Calculated properties

Ga3PAs2 (space group Imm2) by DFT-r2SCAN (remark: doubtful: it includes the strain energy of another functional's geometry) → formation energy -0.47 eV per atom
NbBiCa2O6 (space group I4/m) by DFT-r2SCAN → formation energy -2.62 eV per atom
YCsO2 (space group P4mm) by DFT (LDA) → formation energy -2.49 eV per atom
NbTa2C3 (space group Immm) by SevenNet-0 (machine-learned potential) → formation energy -0.61 eV per atom